First-principles data

| Compound | Symmetry | Functional | Remark | E_f [eV atom⁻¹] | observed |
|---|---|---|---|---|---|
| rhombohedral HfHgCl₆ | R3̄ | PBEsol | - | -1.39 | - |
| trigonal Ti₂ZrHfS₈ | P3m1 | r2SCAN+rVV10 | - | -1.71 | - |
| tetragonal LiNa₂AsSe₄ | I4̄ | PET-OMat-S (machine-learned potential) | - | -0.70 | - |
| SnS2 | I4/mcm | HSE06 | - | -0.15 | SnS2 (hexagonal, P-3m1): formation enthalpy = -153.6 kJ/mol, or -0.5307 eV/atom (298.15 K) |
| V2Ru | P-3m1 | MACE-MPA-0 (machine-learned potential) | - | -0.29 | - |
| orthorhombic AuSi₂P₃ | Imm2 | MACE-MPA-0 (machine-learned potential) | - | -0.12 | - |
| orthorhombic NiPtIrZr | Pmmm | r2SCAN+rVV10 | - | -0.79 | - |
| rhombohedral Al₃In₄N₂Sb₅ | R3m | vdW-DF-cx | doubtful: it includes the strain energy of another functional's geometry | 0.10 | - |